Q: What does HSE06 give for Cu3Ga3Te4Se2 (C2)?
A: The computed bandgap energy is 1.3 eV.

Task: estimate the r²SCAN result for CaScO(BO3) (Pnma).
Answer: modulus of rigidity 55 GPa and E-modulus 144 GPa

Q: What does r²SCAN give for Al₂SiS(102) surface (I4̄2d)?
A: The surface energy γ is 0.9 J/m^2.

Q: What does r2SCAN+rVV10 give for MgCdTeS (R3m)?
A: The r2SCAN phonon thermal conductivity in the a direction at 300 K from Boltzmann transport theory is 7.83 W/mK, the b-axis κl at T = 300 K obtained by solving the BTE with the r²SCAN functional is 7.83 W/mK, the lattice thermal conductivity κL in the c direction at 300 K from the phonon BTE with the r2SCAN functional is 5.06 W/mK, the phonon mean free path at which the normalized cumulative κL reaches 0.5 (BTE with r2SCAN, T = 300 K) is 24.8 nm, the isotopically pure average lattice thermal conductivity at 300 K (r2SCAN, BTE) is 7.10 W/mK and the proportion of heat-carrying phonon scattering due to four-phonon interactions in an r2SCAN BTE calculation at 300 K is 24.2 %.

Q: What does r2SCAN+rVV10 give for InTe (P63/mmc)?
A: The formation enthalpy is -0.4 eV/atom.
Experimentally, InTe (I4/mcm) has a formation enthalpy of -17.2 kcal/mol (298 K).

Task: estimate the r²SCAN result for Y6GaSi2 (P-62m).
Answer: average volume per atom 26 Å³/atom

Task: estimate the HSE06 result for K3Ta(O2)4 (I-42m).
Answer: formation enthalpy -1.4 eV/atom

Q: What does Boltzmann equation in r2SCAN+rVV10 give for CuIn₃P₂S₂ (P4̄m2)?
A: The fraction of the phonon thermal conductivity carried by interband tunneling at 300 K (r2SCAN BTE) is 0.92 %, the r2SCAN Boltzmann-transport lattice thermal conductivity anisotropy (highest/lowest direction) at 300 K is 1.31, the smallest principal value of the lattice thermal conductivity tensor at 300 K from the Boltzmann transport equation with r²SCAN is 7.50 W/mK, the mean relative phonon linewidth at 300 K (BTE, r2SCAN) is 1.30 % and the average lattice thermal conductivity at 300 K (r2SCAN+rVV10) is 9.07 W/mK.

Q: What does the Wannier-Mott model (on r2SCAN's masses and permittivity) give for LiGe₂N₃ (Cmc2₁) (remark: by the Wannier-Mott model)?
A: The computed Eb of the optical-gap exciton is 0.13 eV.

Task: estimate the r²SCAN result for La2Bi2O7 (Fd-3m).
Answer: width of the transparency window above the lowest plasmon 1.41 eV, hyperbolic bandwidth 0.00 eV, C* value in CIELAB colour space 13, color coordinate L* 52, a* -12 and CIE b* 5

Q: What does r²SCAN give for antiperovskite La₃PbC(310) surface (remark: perhaps lowered by a distortion)?
A: The surface energy γ is 0.9 J/m^2.

Task: estimate the r²SCAN result for Sc₄Ga₂O (I4/mmm).
Answer: average volume per atom 18 Å³/atom